According to rVV10, Pd replacing Ir (Pd_Ir) in uranium iridium silicide UIrSi₃ in I4mm (site fraction 1/5) has a ΔE_sub of 0.92 eV.

According to BEEF-vdW, O substituting for N (next to 2 Ta, 3 Ti and 1 Zr) in ZrTi2TaN4 in P2/m (1 in 16) (remark: doubtful: it includes the strain energy of another functional's geometry) has a ΔE_sub of -1.70 eV.

At the OFR2 level, W substituting for Mn in TiVCrMn in P4mm (1 in 8) (remark: doubtful: it includes the strain energy of another functional's geometry) shows a ΔE_sub of 1.05 eV.

At the DFT (r2SCAN) level, Pb replacing Ag (Pb_Ag) in silver indium selenide (AgInSe₂) in R3̄m (site fraction 1/7) shows a ΔE_sub of -0.83 eV.